DFT results

| Formula | Symmetry | Method | Result |
|---|---|---|---|
| Y3ScAl8 | P3m1 | r2SCAN | mean Bader effective charge QB of Y 1.38 e; mean Bader effective charge QB of Sc 1.36 e; mean Bader effective charge QB of Al -0.69 e |
| Cs6HfS4 | P63mc, No. 186 | r²SCAN+rVV10 | mean Bader effective charge QB of Cs 0.62 e; mean Bader effective charge QB of Hf 1.99 e; mean Bader effective charge QB of S -1.38 e |
| CaNiIn4 | Cmcm, No. 63 | r2SCAN | mean Bader effective charge QB of Ca 1.36 e; mean Bader effective charge QB of Ni -0.69 e; mean Bader effective charge QB of In -0.17 e |
| Hf5RhSb2 | I4/mcm, No. 140 | r2SCAN | mean Bader effective charge QB of Hf 1.11 e; mean Bader effective charge QB of Rh -2.11 e; mean Bader effective charge QB of Sb -1.73 e |
| LaCu2In5 | Immm, No. 71 | r2SCAN | mean Bader effective charge QB of La 1.47 e; mean Bader effective charge QB of Cu -0.50 e; mean Bader effective charge QB of In -0.09 e |
| Zn12Al17 | I-43m, No. 217 | r2SCAN | mean Bader effective charge QB of Zn -0.65 e; mean Bader effective charge QB of Al 0.46 e |